At the WC level, La2PtAu [R-3m] shows an average DOS within approximately ±0.2 eV of the Fermi level of 0.581 states/eV per atom and a ⟨vF⟩ of 5.031 10⁵ m/s.
According to DFT-HSE06, LuZrZn6 [P-6m2] has an average DOS within approximately ±0.2 eV of the Fermi level of 0.331 states/eV per atom.
According to AM05, Zn4Au [Immm] (on the lattice of AuAg4) has an average DOS within approximately ±0.2 eV of the Fermi level of 0.306 states/eV per atom.
At the OFR2 level, CrTi4 [I4/m] (+3% biaxial strain in the (001) plane) shows an average DOS within approximately ±0.2 eV of the Fermi level of 1.392 states/eV per atom, a ΔE vs. the undeformed cell of 16.33 meV per atom and an average in-plane stress (σxx + σyy)/2 (tensile > 0) of 5.772 GPa.
At the SCAN level, Al4CuMo [I4/mmm] shows an average DOS within approximately ±0.2 eV of the Fermi level of 0.153 states/eV per atom.
According to r2SCAN+SOC, TiHf3CN3 [P4mm] has an average DOS within approximately ±0.2 eV of the Fermi level of 0.309 states/eV per atom.
According to DFT-HSE06, Al2PtRh [Pmmm] has an average DOS within approximately ±0.2 eV of the Fermi level of 0.236 states/eV per atom and a ⟨vF⟩ of 8.457 10⁵ m/s.
According to DFT-r2SCAN, GaCu2Pt [P4/mmm] has an average DOS within approximately ±0.2 eV of the Fermi level of 0.399 states/eV per atom and a ⟨vF⟩ of 6.767 10⁵ m/s.
According to DFT-r2SCAN, RhNiZn2 [P4/mmm] has an average DOS within approximately ±0.2 eV of the Fermi level of 0.349 states/eV per atom, a ⟨vF⟩ of 5.172 10⁵ m/s, an intraband plasma frequency ωp (isotropic average) of 5.317 eV, an in-plane Drude plasma frequency of 5.372 eV, a free-carrier plasma energy in the c direction of 5.205 eV and a product of resistivity and electron mean free path, averaged over directions of 13.07 10⁻¹⁶ Ω m².
At the DFT-HSE06 level, Mo2CoB2 [Immm] (+1% biaxial strain in the (001) plane) shows an average DOS within approximately ±0.2 eV of the Fermi level of 0.407 states/eV per atom, a ΔE vs. the undeformed cell of 4.247 meV per atom and an average in-plane stress (σxx + σyy)/2 (tensile > 0) of 6.710 GPa.
According to TM, Fe5Al4Si [P4/mmm] (+1.5% biaxial strain in the (110) plane) has an average DOS within approximately ±0.2 eV of the Fermi level of 1.000 states/eV per atom, a spin polarization around the Fermi energy of -69.80 % and a maximum site-projected spin moment of 0.810 Bohr magnetons.
According to rMS-RPBEl, Ta2Nb [Fd-3m] (on the lattice of ZrTa2) has an average DOS within approximately ±0.2 eV of the Fermi level of 1.416 states/eV per atom.
At the DFT (LDA) level, Co2TaB2 [I4/mmm] (-2.25% biaxial strain in the (110) plane, other dimensions held) shows an average DOS within approximately ±0.2 eV of the Fermi level of 0.546 states/eV per atom.
At the DFT (LDA) level, Pd2LaMg [R-3m] shows an average DOS within approximately ±0.2 eV of the Fermi level of 0.469 states/eV per atom and a ⟨vF⟩ of 5.127 10⁵ m/s.
At the DFT-r2SCAN level, CuLaP [I41md] (on the lattice of LaRhP) shows an average DOS within approximately ±0.2 eV of the Fermi level of 0.630 states/eV per atom, an intraband plasma frequency ωp (isotropic average) of 2.813 eV, an in-plane Drude plasma frequency of 2.970 eV, a free-carrier plasma energy in the c direction of 2.469 eV, a product of resistivity and electron mean free path, averaged over directions of 20.53 10⁻¹⁶ Ω m² and a bulk resistivity × MFP, basal plane of 18.82 10⁻¹⁶ Ω m².
At the DFT-HSE06 level, RhIr2Fe [I-4m2] shows an average DOS within approximately ±0.2 eV of the Fermi level of 0.453 states/eV per atom, a spin polarization around the Fermi energy of 4.40 %, an arithmetic mean of the Voigt and Reuss shear moduli of 155.4 GPa, an E_Hill of 396.5 GPa, a c11 of 413.9 GPa and a c12 of 248.5 GPa.
At the DFT-HSE06 level, AlNi4ZnP [P4/mmm] shows an average DOS within approximately ±0.2 eV of the Fermi level of 0.481 states/eV per atom.
According to MS1, Zr4CN [Cmmm] has an average DOS within approximately ±0.2 eV of the Fermi level of 0.598 states/eV per atom.
At the vdW-DF3-opt1 level, Pd3Cd [Pm-3m] shows an average DOS within approximately ±0.2 eV of the Fermi level of 0.959 states/eV per atom.
At the r2SCAN+rVV10 level, IrRu [Pmma] shows an average DOS within approximately ±0.2 eV of the Fermi level of 0.880 states/eV per atom and a ⟨vF⟩ of 5.232 10⁵ m/s.
At the DFT-HSE06 level, CaMgZn [I4mm] (remark: doubtful: it relaxed to a cell whose proportions differ from the given one's by over 8%) shows an average DOS within approximately ±0.2 eV of the Fermi level of 0.342 states/eV per atom and a ⟨vF⟩ of 9.148 10⁵ m/s.
At the DFT-HSE06 level, Ti2VHfN4 [I4/mmm] (remark: not the ground state; doubtful) shows an average DOS within approximately ±0.2 eV of the Fermi level of 0.415 states/eV per atom.
At the DFT-PBEsol level, Al2Cu [Cmcm] shows an average DOS within approximately ±0.2 eV of the Fermi level of 0.341 states/eV per atom, an intraband plasma frequency ωp (isotropic average) of 9.701 eV and a product of resistivity and electron mean free path, averaged over directions of 6.364 10⁻¹⁶ Ω m².
At the DFT-HSE06 level, BiSnAg [F-43m] shows an average DOS within approximately ±0.2 eV of the Fermi level of 0.265 states/eV per atom and a ⟨vF⟩ of 6.541 10⁵ m/s.
According to optB88-vdW, rocksalt HfN (+3.6% shear strain between [110] and [001]) has an average DOS within approximately ±0.2 eV of the Fermi level of 0.301 states/eV per atom, a ⟨vF⟩ of 10.75 10⁵ m/s, a ΔE vs. the undeformed cell of 5.366 meV per atom and a shear stress σs of 4.239 GPa.
According to rSCAN, Cu3PTe4 [P-43m] has an average DOS within approximately ±0.2 eV of the Fermi level of 0.351 states/eV per atom.
At the DFT (LDA) level, FePdPt2 [P4/mmm] (+1.5% uniaxial strain along [110], other dimensions held) shows an average DOS within approximately ±0.2 eV of the Fermi level of 1.209 states/eV per atom, a ⟨vF⟩ of 2.554 10⁵ m/s and a maximum site-projected spin moment of 3.099 Bohr magnetons.
According to DFT-PBEsol, Al3In2PdY3 [P-62m] has an average DOS within approximately ±0.2 eV of the Fermi level of 0.307 states/eV per atom, an arithmetic mean of the Voigt and Reuss shear moduli of 56.97 GPa, an E_Hill of 139.9 GPa, a c11 of 144.8 GPa, a c12 of 48.86 GPa and a c13 of 59.11 GPa.
According to DFT (LDA), NbTa2Si2 [P4/mbm] has an average DOS within approximately ±0.2 eV of the Fermi level of 0.616 states/eV per atom.
According to MS1, Nb2Mo3 [R-3m] has an average DOS within approximately ±0.2 eV of the Fermi level of 0.540 states/eV per atom.
According to r2SCAN+SOC, Zr4RhGe [I422] has an average DOS within approximately ±0.2 eV of the Fermi level of 0.925 states/eV per atom.
According to DFT-HSE06, Sc2NiPd [P4/mmm] (remark: doubtful) has an average DOS within approximately ±0.2 eV of the Fermi level of 0.475 states/eV per atom.